Simulation summary

Within r2SCAN+D3(BJ), ordered ScTe0.75S2.25 (Cm) is found to have an average distance from Te to its 5 nearest neighbors of 2.759 Å and an average distance from S to its 5 nearest neighbors of 2.698 Å.

Within LDA, the (001) surface of pyrite-type GeN2 (Pa-3) (7.0 Å film) is found to have an electron affinity of 4.22 eV.

Within HSE06, TaAu5 (C2/m) is found to have a theoretical band gap of 0.00 eV.

Within PBEsol, a neutral Al self-interstitial (Al_i) in Sc4Pd2Al (R-3m) (simulation box of 28 atoms) is found to have a density of states N(E) averaged over approximately E_F ± 0.4 eV of 0.847 states/eV per atom.